First-principles data

LDA predicts that an atomically thin sheet of Sn₂ZrS₆ (C2/m) (1 monolayer) has an effective mass of electrons of 0.55 m0.